gas-phase reaction of Ir(hfac)(CO)₂ with HCl giving IrCl(CO)₂ and hexafluoroacetylacetone (enol form), Hhfac: hexafluoroacetylacetone (enol), hfac: hexafluoroacetylacetonate by PBE0-D3(BJ)//ωB97X-D3(BJ) (remark: the same calculation in ωB97M-V missed its lab check on transition metals' reaction enthalpies) => 298 K reaction enthalpy 79.4 kJ/mol